Within DFT (PBEsol), VGeO4 [I-4, tetragonal] (under uniaxial strain of -3% in the [001] direction) is found to have a total magnetic moment per atom of 0.17 μB per atom.